## CdZn3Te4 (space group P-4m2)
r2SCAN+D3(BJ) results
calculated minimum direct energy gap: 1.538 eV

## Fe2CuIO6 (space group R3, no. 146)
r2SCAN+rVV10 results
calculated VBM–CBM gap: 0.51 eV

## CuAu-type In0.5Ga0.5As
PBEsol results
volume: 25.3 Å³/atom

## Sn2Pb2S3Se (space group Pm, no. 6)
SOGGA results
volume: 24.9 Å³/atom

## LiAgAl2S4 (lithium silver aluminum sulfide) (space group I-4, no. 82)
PBEsol results
lowest optical phonon frequency at Γ (imaginary shown as negative): 64.91 1/cm
mean electronic dielectric constant ε∞: 5.246
direction-averaged n(0): 2.291
signed birefringence (nε − nω): -0.028

## CaMgZn2Al2 (space group P-3m1), on the lattice of BaMgZn2Al2
PBEsol results
ρ0 × λ (∥ c): 14.72 10⁻¹⁶ Ω m²

## PtSiS (space group Pca21)
HSE06 results
remark: doubtful: it includes the strain energy of another functional's geometry
formation energy per atom: -0.87 eV atom⁻¹

## MoRhAl intermetallic (space group I4mm, no. 107)
LDA results
density of states N(E) averaged over approximately EF ± 0.2 eV: 0.613 states/eV per atom
average Fermi velocity: 2.999 10⁵ m/s
free-carrier plasma energy averaged over all directions: 3.722 eV
intraband plasma frequency ωp (E ∥ ab): 4.140 eV
bare c-axis plasma frequency ωp,c: 2.699 eV
(ρλ)_avg over directions: 14.89 10⁻¹⁶ Ω m²

## Cu3S2Se (space group R3m, no. 160)
mTASK results
calculated VBM–CBM gap: 0.00 eV

## ordered La2Se2.5S0.5 (space group P-1, no. 2)
PET-MAD-S 1.6 (machine-learned potential) results
Hill-averaged shear modulus GH: 20.62 GPa
E_Hill: 52.38 GPa
polycrystalline Poisson's ratio ν (Hill average): 0.270
polycrystalline longitudinal sound velocity: 3.676 km s⁻¹
transverse acoustic velocity vT in polycrystalline form: 2.063 km s⁻¹
θD from elastic constants: 211.7 K

## ZrWB4 (zirconium tungsten boride) (space group Immm, no. 71)
LDA results
density of states N(E) averaged over approximately EF ± 0.2 eV: 0.263 states/eV per atom

## TiCr5Ga2 intermetallic (space group P-4m2, no. 115)
SOGGA11 results
volume: 13.4 Å³/atom

## Mg2LaInSi (magnesium lanthanum indium silicide) (space group I4mm, no. 107)
PBEsol results
remark: without LO-TO splitting
highest optical phonon frequency at Γ: 307 1/cm

## Mg6ZnGa intermetallic (space group Pm-3, no. 200)
PBEsol results
remark: without LO-TO splitting
highest optical phonon frequency at Γ: 390 1/cm

## La2Rh3Ge (lanthanum rhodium germanide) (space group R-3m, no. 166)
HSEsol results
calculated VBM–CBM gap: 0.00 eV

## Mg2Zr2Al intermetallic (space group I4/mmm, no. 139)
r2SCAN results
remark: without LO-TO splitting
highest optical phonon frequency at Γ: 315 1/cm